Computed values

At the HSE06 at r2SCAN's lattice level, Cl replacing O in β-Ga2O3 (C2/m, #12) (+1 charge state, 3-fold coordinated O site, Cs symmetry) shows a length of the shortest Cl–Ga bond at the defect center of 2.278 Å.